## GeS2 [Pc]
DD-r²SCANH results
theoretical maximum gap around the Fermi energy: 4.279 eV
theoretical highest occupied to lowest unoccupied eigenvalue gap: 4.279 eV
measured: GeS2 (amorphous): optical gap 3.07 eV (298 K, Tauc gap)

## Nb3WMo4 [P4/mmm]
PET-OMat-S (machine-learned potential) results
ΔEf: -0.09 eV atom⁻¹

## Pt4NiCu4 [I4/mmm], (001) face, 5.5 Å film
DFT-LDA results
remark: doubtful: it includes the strain energy of another functional's geometry
γ_surf: 2.65 J/m2

## In5Sn2Bi4 [P2/m], neutral v_{Sn}, 33-atom cell, from the pure elements
vdW-DF3-opt2 results
remark: doubtful: it includes the strain energy of another functional's geometry
formation energy E_f: 0.05 eV

## PtSSe [Cm], two-dimensional structure, 2 layers
r²SCAN+D3(BJ) results
cleaving energy: 0.45 J/m2

## IrGa2O6 [Pnnm]
DFT (PBEsol) results
DOS near EF (about ±0.4 eV): 0.482 states/eV per atom
shear modulus (VRH average): 69.12 GPa
VRH-averaged elastic modulus E: 177.0 GPa
Poisson's ratio from the Hill-averaged bulk and shear moduli: 0.281
aggregate compressional wave velocity VP: 5.557 km/s
polycrystalline shear wave velocity: 3.068 km/s

## HfZrNb2N4 [P-6m2], neutral N vacancy (next to 3 Nb and 3 Zr), 32-atom cell
HSE12s results
DOS near EF (about ±0.4 eV): 0.316 states/eV per atom

## Ag2PbBr4 [C2/m], (110) face, 12.7 Å film
MS2 results
remark: doubtful: it includes the strain energy of another functional's geometry
γ_surf: 0.14 J/m2

## Ti5Mo [P-1], (001) surface, 13.2 Å film
DFT (PBEsol) results
work function φ: 4.36 eV

## DyCu2Si2 [I4/mmm], (100) face, 5.9 Å film
r2SCAN meta-GGA results
remark: doubtful: the cell isn't fully relaxed
γ_surf: 1.61 J/m2

## Bi4Se3SCl4 [Pm]
r²SCAN+D3(BJ) results
cell volume per atom: 27.6 Å³ per atom

## Sc5CCl8 [C2/m], S substituting for Cl (site 2 of 4), 1 in 16
HSE06 hybrid DFT results
energy of substitution: 0.17 eV